## ordered CdTe₀.₅Se₀.₅ (P4̄m2, No. 115)
r²SCAN+rVV10 results
maximum eigenvalue of the hole effective-mass tensor: 0.70 m_e
energy separation between the highest and second-highest valence bands at the VBM k-point: 0.00 eV
minimum splitting between the top two valence bands near the VBM: 0.00 eV
magnitude of the exchange splitting of the valence band edge: 0.00 eV